{"formula": "RePtS2Te2", "sg": "Imm2", "case": "+1% biaxial strain in the (100) plane", "xc": "DFT-PBEsol", "volume [Å^3/atom]": 23.5}